Simulation summary

Calculations on an O atom (in C3H9O4Si; bonded to O and C) of the adsorbed product of the step O-SiHMe(OEt)* + O3 → O-SiH(OEt)(OOOMe)* (earlier: SiHMe(OEt)2 binds at O-H and loses OEt as EtOH) on OH-terminated α-cristobalite SiO2(101) bearing 4.9 single Si–OH groups per square nanometer (coverage 0.61 per nm²) with r2SCAN+rVV10 (remark: the product may have lower forms) yield an O–O bond length of 1.40 Å, a d_O-C of 1.43 Å and a Δz above the uppermost heavy atom of the adsorbate-free surface of 1.1 Å.
Calculations on a surface O atom (bonded to O and 3 La; 1.4 Å below the adsorbate-free surface's top heavy atom) beside reacted ClF3 (split into ClF (on La) and 2 × F (on La)) on adsorbate-free hexagonal La2O3(0001) (coverage 0.83 per nm²) with r2SCAN+rVV10 (remark: other products may be lower) yield an O–O bond length of 1.48 Å, a shortest O–La bond length of 2.42 Å and a maximum O–La bond length of 2.51 Å.